Ga vacancy near the Al2O3/In0.5Ga0.5As(110) interface, 5.0 Å into the In0.5Ga0.5As from interface 1, the upper (110) face of In0.5Ga0.5As against Al2O3, at a site bonded to 4 As, Fermi level at the VBM of In0.5Ga0.5As, against α-Ga | HISS (remark: one site in one model; the defect moves or rebonds away from this site; a hybrid's energy for a metal is a doubtful reference; not checked against measurements) | E_form(q = +1) 2.74 eV
nitrogen on the oxygen site near the interface of a-HfO2 on a-InGa3Zn2O8, 0.1 Å into the amorphous InGa3Zn2O8 from interface 1, at a site bonded to 2 Hf + 1 In, Fermi level at the VBM of amorphous InGa3Zn2O8, against N2 molecules and O2 molecules | HISS (remark: one site in one model; not checked against measurements) | E_form(q = 0) 5.03 eV
CHOH on Si-terminated HfSi(210) (b < c < a setting) | optB88-vdW//rev-vdW-DF2 (remark: the same calculation in rev-vdW-DF2 missed its lab check) | ΔE_f (vs. CH4(g), H2O(g), H2(g)) 1.11 eV
CH3C(CH2)NCH* on NiSi(010) (Ni/Si termination, cell with b < a < c) | rev-vdW-DF2 (remark: this method missed its lab check) | ΔE_f (vs. CH4(g), NH3(g), H2(g)) 3.07 eV
SiH3 adsorbed on the Ru/Si-terminated (110) facet of RuSi with CsCl-type structure at an Si precoverage of 8.2 per nm², slab area 0.97 × 10⁻¹⁴ cm² per cell | rev-vdW-DF2 (remark: this method missed its lab check on clean surfaces; a pose with a barely broken bond is lower; an adsorbed state may be short-lived) | formation energy (reference species: SiH4(g), H2(g)) -0.71 eV | ΔE_ads relative to the clean surface (positive = weaker adsorption) 0.63 eV
interstitial H near the interface of amorphous Al2O3 on ZnO(11-20), 4.2 Å into the amorphous Al2O3 from interface 2, bonded to 1 O at charge +1, bonded to 1 Al at charge -1, Fermi level at the VBM of ZnO, against H2 molecules | HSE06 (remark: one site in one model; includes a wider rearrangement of the stack; not checked against measurements) | E_form(q = -1) 3.85 eV
SiClN(C(CH3)(NCH3))(CH3) adsorbed on Co/Si-terminated CoSi2(110) | RPBE//rev-vdW-DF2 (remark: the same calculation in rev-vdW-DF2 missed its lab check) | formation energy referenced to gas-phase CH4, NH3, SiH4, HCl and H2 4.21 eV
Ga vacancy near the HfO2/GaN(0001) interface, 1.6 Å into the GaN from interface 2, the N face, (000-1), of GaN against HfO2, at a site bonded to 4 N, Fermi level at the VBM of GaN, against α-Ga | r2SCAN (remark: one site in one model; includes a wider rearrangement of the stack; not converged with the cell's size; not checked against measurements) | E_form(q = -3) 9.12 eV
V_Si near the interface of HfO2/SiO2 on Si(110), interface 1, SiO2 against the upper (110) face of Si, 2.8 Å into the Si, site bonded to 4 Si, Fermi level set to the Si valence-band maximum, relative to Si | HSE06 (remark: one site in one model; includes a wider rearrangement of the stack; not checked against measurements) | E_form(q = +1) 2.66 eV
single N atom bound to the Rh(111) slab already carrying 1.9 C2H5C5H4 fragments per nm², slab area 1.57 × 10⁻¹⁴ cm² per cell | RPBE//rev-vdW-DF2 (remark: the same calculation in rev-vdW-DF2 missed its lab check on clean surfaces) | formation energy (reference species: NH3(g), H2(g)) 0.87 eV
Ga-on-Al substitution close to the Al2O3/GaN(0001) heterointerface, 0.9 Å into the amorphous Al2O3 from interface 2, the N face, (000-1), of GaN against Al2O3, at a site bonded to 1 N + 3 O, Fermi level at the VBM of GaN, against α-Ga and fcc Al | r2SCAN (remark: one site in one model; not checked against measurements) | E_form(q = 0) 2.62 eV
an O vacancy near the interface of SiO2 on Si(001), 3.1 Å into the amorphous SiO2 from interface 2, at a site bonded to 2 Si, Fermi level at the VBM of Si, against O2 molecules | HISS (remark: one site in one model; the carrier is trapped on other atoms nearby; its rebonding leaves an atom further out short of a bond; the defect moves or rebonds away from this site; not checked against measurements) | E_form(q = +1) 6.95 eV
Si vacancy near the interface of pseudomorphic Ge on Si(001), 2.1 Å into the Si from interface 1, at a site bonded to 4 Si, Fermi level at the VBM of Ge, against Si | HISS (remark: one site in one model; the defect moves or rebonds away from this site; not checked against measurements) | E_form(q = -1) 4.00 eV
Zr(CH3)CpCl2 adsorbed on Al-terminated D023-ZrAl3(110) | rev-vdW-DF2 (remark: this method missed its lab check) | E_f (vs. Zr(s), CH4(g), HCl(g), H2(g)) 0.84 eV
CH3O* on Ru(0001) with C5H5 preadsorbed at 1.3 nm⁻², slab area 1.59 × 10⁻¹⁴ cm² per cell | RPBE//rev-vdW-DF2 (remark: the same calculation in rev-vdW-DF2 missed its lab check on clean surfaces) | ΔE_f (vs. CH4(g), H2O(g), H2(g)) 1.32 eV
carbon adatom on CO-precovered iridium (211) (9.1 × 10¹⁴ CO per cm²), slab area 1.09 × 10⁻¹⁴ cm² per cell | optB88-vdW//rev-vdW-DF2 (remark: the same calculation in rev-vdW-DF2 missed its lab check on clean surfaces) | formation energy (reference species: CH4(g), H2(g)) 1.87 eV | ΔE_ads relative to the clean surface (positive = weaker adsorption) 0.55 eV
Hf(HBr)(NH2)Br3 adsorbate on the Hf/N-terminated HfN(100) facet | optB88-vdW//rev-vdW-DF2 (remark: the same calculation in rev-vdW-DF2 missed its lab check) | E_f (vs. Hf(s), HBr(g), NH3(g), H2(g)) -10.09 eV
Al(CH3)2 adsorbate on the CoAl(110) slab with mixed Al–Co termination and a pre-existing Cl adlayer of 6.6 atoms/nm², slab area 0.91 × 10⁻¹⁴ cm² per cell | RPBE//rev-vdW-DF2 (remark: the same calculation in rev-vdW-DF2 missed its lab check on clean surfaces) | energy of formation from Al(s), CH4(g) and H2(g) 0.59 eV
an As vacancy near the interface of Al2O3 on Ga-terminated GaAs(001), 1.7 Å into the GaAs from interface 1, the upper cation-terminated (001) face of GaAs against Al2O3, at a site bonded to 4 Ga, Fermi level at the VBM of GaAs, against grey As | HISS (remark: one site in one model; the defect moves or rebonds away from this site; includes a wider rearrangement of the stack; a lower state of another sort isn't counted; not converged with the cell's size; not checked against measurements) | E_form(q = +1) 2.38 eV
CH2 adsorbed on Si-terminated MnP-type RhSi(011) (axes b < a < c) precovered with 8.8 CH3 per nm², slab area 1.58 × 10⁻¹⁴ cm² per cell | rev-vdW-DF2 (remark: this method missed its lab check on clean surfaces; the layer has a lower arrangement that the search missed; the search may have missed a lower arrangement of the layer) | formation energy (reference species: CH4(g), H2(g)) 1.58 eV
SiH2Cl adsorbed on Si-terminated tetragonal MoSi2(112) precovered with 8.1 Cl per nm², 1.24 nm² cell | RPBE//rev-vdW-DF2 (remark: the same calculation in rev-vdW-DF2 missed its lab check on clean surfaces; the surface itself rearranges; the layer rearranges into a higher form than its reference, and a lower one may exist; the layer has a lower arrangement that the search missed; may include a further rebuilding of the surface) | ΔE_f (vs. SiH4(g), HCl(g), H2(g)) 0.66 eV
boron on the silicon site near the Si4O5N2/silicon(001) interface, 1.5 Å into the amorphous Si4O5N2 from interface 2, at a site bonded to 1 N + 3 O, Fermi level at the VBM of Si, against α-rhombohedral B and Si | r2SCAN (remark: one site in one model; not checked against measurements) | E_form(q = -1) 2.17 eV
OH adsorbed on I-precovered Mo(321) with 5.4 I atoms per nm², slab area 1.11 × 10⁻¹⁴ cm² per cell | RPBE//rev-vdW-DF2 (remark: the same calculation in rev-vdW-DF2 missed its lab check on clean surfaces) | formation energy (reference species: H2O(g), H2(g)) -0.58 eV | ΔE_ads relative to the clean surface (positive = weaker adsorption) 0.87 eV
V_O near the a-SiO2/β-Ga2O3(010) interface, 0.9 Å into the β-Ga2O3 from interface 1, at a site bonded to 3 Ga, Fermi level at the VBM of β-Ga2O3, against O2 molecules | HSE06 (remark: one site in one model; not checked against measurements) | E_form(q = +2) -1.42 eV | E_form(q = +1) 1.67 eV | E_form(q = 0) 4.27 eV
N on O's site near the interface of amorphous HfO2 on amorphous In3GaZn2O8, 2.6 Å into the amorphous In3GaZn2O8 from interface 1, at a site bonded to 3 In + 1 Zn, Fermi level at the VBM of amorphous In3GaZn2O8, against N2 molecules and O2 molecules | HSE06 (remark: one site in one model; not checked against measurements) | E_form(q = 0) 5.06 eV | E_form(q = -1) 6.34 eV
Ni(dmap) adsorbed on Al-terminated NiAl(100), dmap: 1-dimethylamino-2-propoxide | rev-vdW-DF2 (remark: this method missed its lab check) | formation energy w.r.t. Ni(s) + CH4(g) + H2O(g) + NH3(g) + H2(g) 1.44 eV
SiF2N(CH3)2 adsorbed on the TiSi2 (131) facet terminated by silicon and titanium (C54 structure, a axis shortest, c axis longest) | rev-vdW-DF2 (remark: this method missed its lab check) | formation energy referenced to gas-phase CH4, NH3, SiH4, HF and H2 -3.18 eV
Ti(N(CH3)2)3Cp adsorbed on N/Ti-terminated TiN(100) | optB88-vdW//rev-vdW-DF2 (remark: the same calculation in rev-vdW-DF2 missed its lab check) | ΔE_f (reference: Ti(N(CH3)2)3Cp gas) -1.38 eV
oxygen vacancy near the HfO2/Ge(001) interface, 0.4 Å into the amorphous HfO2 from interface 1, the upper (001) face of Ge against HfO2, at a site bonded to 2 Ge + 1 Hf, Fermi level at the VBM of Ge, against O2 molecules | r2SCAN (remark: one site in one model; includes a wider rearrangement of the stack; the carrier is trapped on other atoms nearby; not checked against measurements) | E_form(q = +1) 3.67 eV
a Ge vacancy near the interface of SiO2 on Si0.75Ge0.25(110) strained to Si, 2.9 Å into the Si0.75Ge0.25 from interface 1, at a site bonded to 1 Ge + 3 Si, Fermi level at the VBM of Si0.75Ge0.25, against Ge | HSE06 (remark: one site in one model; the defect moves or rebonds away from this site; not converged with the cell's size; not checked against measurements) | E_form(q = +2) 3.89 eV | E_form(q = -3) 6.06 eV
Si vacancy close to the SiO2/strained Si0.5Ge0.5(001) interface (in-plane lattice constant of Si), interface 1, 4.9 Å into the Si0.5Ge0.5 layer, first shell 2 Ge + 2 Si, E_F at the VBM (Si0.5Ge0.5), μ_Si from elemental Si | HISS (remark: one site in one model; the defect moves or rebonds away from this site; not checked against measurements) | E_form(q = -3) 6.15 eV
SiHI2 on the Co/Si-terminated CoSi(100) surface at an initial Si adatom coverage of 13.7 nm⁻², slab area 1.17 × 10⁻¹⁴ cm² per cell | optB88-vdW//rev-vdW-DF2 (remark: the same calculation in rev-vdW-DF2 missed its lab check on clean surfaces) | ΔE_f (vs. HI(g), SiH4(g), H2(g)) -2.63 eV | ΔE_ads relative to the clean surface (positive = weaker adsorption) 1.03 eV